First-principles data

Calculations on Hf3Au4Al2 (No. 12) with r²SCAN yield a Hf 5d PDOS per atom integrated over occupied states of 3.1, an occupied Hf 5d band center relative to the Fermi level of -2.66 eV, an Au 5d PDOS per atom integrated over occupied states of 9.5, an occupied Au 5d band center relative to the Fermi level of -5.60 eV, an Al 3p PDOS per atom integrated over occupied states of 2.6 and an occupied Al 3p band center relative to the Fermi level of -3.66 eV.